* SiO2/Si0.75Ge0.25(110) interface with the Si0.75Ge0.25 strained to Si, Si dangling bond (backed by three Si, a centre of the Pb family) near the interface, 0.9 Å into the Si0.75Ge0.25 from interface 1, total charge 0, reaction: Si-H + HF → Si-F + H2: r2SCAN (remark: one path at one site in one model; not checked against measurements) initial-state energy relative to the isolated neutral passivated site and gas-phase HF -0.29 eV, energy of the transition state with respect to a lone neutral passivated site and a free HF molecule 1.33 eV, energy of the final state with respect to the neutral passivated site alone and a free HF molecule -0.83 eV, energy of the separated products relative to the separated reactants -0.97 eV